compound, space group, method, electron band mass [m0]
Sc2GeSnO6, R3, PBEsol, 0.82